Computed values

Formula; Symmetry; Functional; Result
PbAt4O12; P-1; r²SCAN; "mean Bader basin volume (Pb) 14.4 Å³; mean Bader basin volume (At) 16.1 Å³; mean Bader basin volume (O) 15.9 Å³"
Y3Mg2RhIr2In; Amm2; r²SCAN; "mean Bader basin volume (Y) 15.7 Å³; mean Bader basin volume (Mg) 6.9 Å³; mean Bader basin volume (Rh) 34.0 Å³; mean Bader basin volume (Ir) 34.9 Å³; mean Bader basin volume (In) 21.8 Å³"
Mn₇SnN₂; P4/mmm; r²SCAN; "mean Bader basin volume (Mn) 12.5 Å³; mean Bader basin volume (Sn) 23.9 Å³; mean Bader basin volume (N) 10.1 Å³"
Sc2In3Al; Cmmm; r²SCAN; "mean Bader basin volume (Sc) 13.0 Å³; mean Bader basin volume (In) 27.1 Å³; mean Bader basin volume (Al) 20.9 Å³"